Computed values

In2PbBr2I2 (C2/m), +1.6% biaxial strain in the (100) plane by r2SCAN meta-GGA => minimum optical phonon frequency ω_min at the Γ point (imaginary modes negative) 21.83 1/cm, average high-frequency dielectric constant 5.811, directionally averaged long-wavelength refractive index 2.411
VMnGa (I4mm), ε_[001] = +0.75%, uniaxial by PET-OMat-S (machine-learned potential) => minimum optical phonon frequency ω_min at the Γ point (imaginary modes negative) 181.3 1/cm
Mo2SSe2Te (R3m), +1.2% (0001) biaxial strain by MACE-MPA-0+D3(BJ) (machine-learned potential) => minimum optical phonon frequency ω_min at the Γ point (imaginary modes negative) 23.65 1/cm
Al3P2Sb (P3m1), ε_[11-20] = -2.4%, uniaxial by r2SCAN meta-GGA => minimum optical phonon frequency ω_min at the Γ point (imaginary modes negative) 64.50 1/cm, mean phonon thermal conductivity κ_ph at a temperature of 300 K 34.29 W/(m·K), κ_L perpendicular to c at 300 K 41.98 W/(m·K), κ_ph ∥ c at 300 K 18.90 W/(m·K), orientation-averaged phonon thermal conductivity at 300 K for isotopically pure material 34.77 W/(m·K)
Rb2CsKAg4S4 (C2/m) by r2SCAN meta-GGA => minimum optical phonon frequency ω_min at the Γ point (imaginary modes negative) 46.31 1/cm
Li2PtSn (F-43m) by HISS => minimum optical phonon frequency ω_min at the Γ point (imaginary modes negative) 135.2 1/cm
Sr3CaSe8 (P2), +2.4% uniaxial strain along [001], other dimensions held by r2SCAN meta-GGA => minimum optical phonon frequency ω_min at the Γ point (imaginary modes negative) 51.70 1/cm
CuPt4 (I4/m), -1.6% biaxial strain in the (001) plane by PET-MAD-S 1.6 (machine-learned potential) => minimum optical phonon frequency ω_min at the Γ point (imaginary modes negative) 102.4 1/cm
Ti2MoAlN2 (Imm2), at a pressure of 8 GPa by DFT (PBEsol) => minimum optical phonon frequency ω_min at the Γ point (imaginary modes negative) 157.4 1/cm
Hf2ScN (P6_3/mmc), ε_[11-20] = -1.2%, uniaxial by PET-OMAD-S (machine-learned potential) => minimum optical phonon frequency ω_min at the Γ point (imaginary modes negative) 35.16 1/cm
Zn7S2Se3Te2 (R3m) by PET-MAD-S 1.6+D3(BJ) (machine-learned potential) => minimum optical phonon frequency ω_min at the Γ point (imaginary modes negative) 28.76 1/cm, mean phonon thermal conductivity κ_ph at a temperature of 300 K 11.63 W/(m·K), κ_L perpendicular to c at 300 K 12.44 W/(m·K), κ_ph ∥ c at 300 K 10.01 W/(m·K), orientation-averaged phonon thermal conductivity at 300 K for isotopically pure material 12.10 W/(m·K)
BaAu3Si (R3m) by PET-MAD-S 1.6 (machine-learned potential) => minimum optical phonon frequency ω_min at the Γ point (imaginary modes negative) 25.45 1/cm
CaAgCuSi2 (I-4m2), at a pressure of 4.5 GPa by r2SCAN meta-GGA => minimum optical phonon frequency ω_min at the Γ point (imaginary modes negative) 116.2 1/cm
KHI2 (I4/mcm), -1.5% (001) biaxial strain by r2SCAN meta-GGA => minimum optical phonon frequency ω_min at the Γ point (imaginary modes negative) 28.58 1/cm, average high-frequency dielectric constant 3.372, directionally averaged long-wavelength refractive index 1.836, extraordinary minus ordinary refractive index -0.278
HgMg5S4Te2 (R3) by r2SCAN meta-GGA => minimum optical phonon frequency ω_min at the Γ point (imaginary modes negative) 40.74 1/cm
chalcopyrite CuGaTe2 (I-42d), ε_[100] = +2%, uniaxial by HSE06 hybrid DFT => minimum optical phonon frequency ω_min at the Γ point (imaginary modes negative) 57.70 1/cm